HSE06 hybrid DFT run on 4H-SiC (P63mc), O on C's site next to S on C's site, in its lowest form at each charge (remark: its two charges lie on unlike sites or axes; a charge isn't stable at this strain; not checked against measurements) finished: ε(+2/+1) − E_VBM at +2% biaxial (001) strain = 2.428 eV